P21/c monoclinic phase of HfO₂ with Y dopants on 3.12% of cation sites and P co-dopants on 3.12%, fully relaxed Hf₃₀YPO₆₄ supercell, one special quasi-random structure by GGA-PBEsol (remark: not checked against measurements) -> shortest edge of the pseudocubic cell 5.114 Å, middle edge of the pseudocubic cell 5.170 Å, longest edge of the pseudocubic cell 5.324 Å
tetragonal (P42/nmc) HfO2 with Al on 6.25% of the cation sites and W on 3.12% of the cation sites, stress-free, one quasi-random Hf29Al2WO64 cell by GGA-PBEsol (remark: not checked against measurements; the tetragonal cell is distorted, and is tetragonal only on average) -> shortest edge of the pseudocubic cell 5.033 Å, middle edge of the pseudocubic cell 5.056 Å, longest edge of the pseudocubic cell 5.206 Å
antipolar Pbca Hf₀.₅Zr₀.₅O₂ co-doped with 3.12% La on the cation sublattice and 1.56% F on the anion sublattice, fully relaxed Zr₁₆Hf₁₅LaO₆₃F supercell, one special quasi-random structure by DFT-LDA (remark: not checked against measurements) -> shortest edge of the pseudocubic cell 4.993 Å, middle edge of the pseudocubic cell 5.040 Å, longest edge of the pseudocubic cell 5.206 Å
monoclinic (P21/c) ZrO2 with Sn on 6.25% of the cation sites, clamped to the polar phase's (001) plane at -2% biaxial strain, in its own lowest orientation, one quasi-random Zr30Sn2O64 cell by GGA-PBEsol (remark: not checked against measurements) -> shortest edge of the pseudocubic cell 4.947 Å, middle edge of the pseudocubic cell 5.158 Å, longest edge of the pseudocubic cell 5.374 Å
polar orthorhombic (Pca21) HfO2 with Gd on 6.25% of the cation sites and compensating vacancies on 1.56% of the O sites, clamped to the polar phase's (111) plane at -2% biaxial strain, in its own lowest orientation, one quasi-random Hf30Gd2O63 cell by r²SCAN (remark: not checked against measurements) -> shortest edge of the pseudocubic cell 5.028 Å, middle edge of the pseudocubic cell 5.061 Å, longest edge of the pseudocubic cell 5.217 Å
ZrO₂ in the antipolar Pbca structure, dual-substituted on the cation sublattice with 6.25% La and 6.25% Nb, coherent with the (001) plane of the polar phase at 0% biaxial strain, in its own most stable orientation, one SQS supercell (Zr₂₈La₂Nb₂O₆₄) by r²SCAN (remark: not checked against measurements) -> shortest edge of the pseudocubic cell 5.078 Å, middle edge of the pseudocubic cell 5.108 Å, longest edge of the pseudocubic cell 5.312 Å
tetragonal (P42/nmc) ZrO2 with Ca on 6.25% of the cation sites and Mo on 6.25% of the cation sites, stress-free, one quasi-random Zr28Ca2Mo2O64 cell by GGA-PBEsol (remark: not checked against measurements) -> shortest edge of the pseudocubic cell 5.084 Å, middle edge of the pseudocubic cell 5.117 Å, longest edge of the pseudocubic cell 5.178 Å
antipolar orthorhombic (Pbca) Hf₀.₅Zr₀.₅O₂ doped with 6.25 cat.% Lu, charge-compensated by oxygen vacancies on 1.56% of the O sites, coherent with the (001) plane of the polar phase at -2% biaxial strain, in its own most stable orientation, one SQS supercell (Hf₁₅Zr₁₅Lu₂O₆₃) by r2SCAN+rVV10 (remark: not checked against measurements) -> shortest edge of the pseudocubic cell 4.950 Å, middle edge of the pseudocubic cell 5.150 Å, longest edge of the pseudocubic cell 5.257 Å
ZrO₂ in the antipolar Pbca structure, dual-substituted on the cation sublattice with 6.25% Mg and 12.5% Nb, fully relaxed Zr₂₆Nb₄Mg₂O₆₄ supercell, one special quasi-random structure by GGA-PBEsol (remark: not checked against measurements) -> shortest edge of the pseudocubic cell 4.994 Å, middle edge of the pseudocubic cell 5.051 Å, longest edge of the pseudocubic cell 5.222 Å
polar orthorhombic (Pca21) ZrO2 with Lu on 6.25% of the cation sites and compensating vacancies on 1.56% of the O sites, clamped to the polar phase's (111) plane at -2% biaxial strain, in its own lowest orientation, one quasi-random Zr30Lu2O63 cell by GGA-PBEsol (remark: not checked against measurements) -> shortest edge of the pseudocubic cell 5.035 Å, middle edge of the pseudocubic cell 5.065 Å, longest edge of the pseudocubic cell 5.212 Å
orthorhombic Hf₀.₅Zr₀.₅O₂ (space group Pbca, antipolar), coherent with the (101) plane of the polar phase at 0% biaxial strain, in its own most stable orientation, one SQS supercell (Hf₁₆Zr₁₆O₆₄) by r2SCAN+rVV10 (remark: not checked against measurements) -> shortest edge of the pseudocubic cell 5.040 Å, middle edge of the pseudocubic cell 5.062 Å, longest edge of the pseudocubic cell 5.233 Å
12.5 cat.% La-doped tetragonal (P42/nmc) HfO₂ with charge-compensating vacancies on 3.12% of the oxygen sites and the dopants filling consecutive cation planes perpendicular to the c axis of the polar phase, unstrained Hf₂₈La₄O₆₂ supercell by r2SCAN+rVV10 (remark: not checked against measurements; the tetragonal cell is distorted, and is tetragonal only on average) -> shortest edge of the pseudocubic cell 5.117 Å, middle edge of the pseudocubic cell 5.174 Å, longest edge of the pseudocubic cell 5.175 Å
antipolar orthorhombic (Pbca) HfO2 with Si on 3.12% of the cation sites and Ce on 3.12% of the cation sites, stress-free, one quasi-random Hf30SiCeO64 cell by GGA-PBEsol (remark: not checked against measurements) -> shortest edge of the pseudocubic cell 4.995 Å, middle edge of the pseudocubic cell 5.058 Å, longest edge of the pseudocubic cell 5.211 Å
HfO₂ in the antipolar Pbca structure, dual-substituted on the cation sublattice with 3.12% Al and 3.12% V, fully relaxed Hf₃₀AlVO₆₄ supercell, one special quasi-random structure by GGA-PBEsol (remark: not checked against measurements) -> shortest edge of the pseudocubic cell 4.973 Å, middle edge of the pseudocubic cell 5.030 Å, longest edge of the pseudocubic cell 5.192 Å
Sc-doped polar orthorhombic HfO₂ (Pca2₁) with Sc on 6.25% of cation sites and charge-compensating vacancies on 1.56% of O sites, coherent with the (001) plane of the polar phase at +1% biaxial strain, in its own most stable orientation, one SQS supercell (Hf₃₀Sc₂O₆₃) by GGA-PBEsol (remark: not checked against measurements) -> shortest edge of the pseudocubic cell 4.994 Å, middle edge of the pseudocubic cell 5.068 Å, longest edge of the pseudocubic cell 5.273 Å
polar o-HfO₂ with 12.5% of the cations replaced by Ce, coherent with the (111) plane of the polar phase at 0% biaxial strain, in its own most stable orientation, one SQS supercell (Hf₂₈Ce₄O₆₄) by GGA-PBEsol (remark: not checked against measurements) -> shortest edge of the pseudocubic cell 5.076 Å, middle edge of the pseudocubic cell 5.108 Å, longest edge of the pseudocubic cell 5.262 Å